Simulation summary

compound  space group  system  theory  remark  result
α-Al2O3  R-3c  N on O's site next to Zn on Al's site, charge 0, spin 1, about C1 symmetry, nucleus: Al with 5 O at 1.84 to 1.96 Å and 1 N at 1.94 Å, 1.94 Å from the atom with the most spin  HSE06 hybrid DFT  -  ²⁷Al quadrupolar coupling constant -2.51 MHz; EFG asymmetry parameter η 0.77; net unpaired spin inside the atomic Voronoi polyhedron 0.007 electrons; s-projected spin magnetization within the atom's PAW sphere -0.003 electrons; integrated p spin density inside the atomic PAW sphere -0.001 electrons; N_d↑ − N_d↓ in the atom's PAW sphere 0.004 electrons
wurtzite aluminum nitride  #186  Al vacancy defect next to a Zn substitutional on Al, charge 0, spin 1, about Cs symmetry, nucleus: Al with 4 N at 1.84 to 1.89 Å, 1.89 Å from the atom with the most spin, mean of 2 alike  PBEsol on HSE06 geometries  the ground state is unsure; may be spin-contaminated  ²⁷Al quadrupolar coupling constant 4.28 MHz; net unpaired spin inside the atomic Voronoi polyhedron 0.002 electrons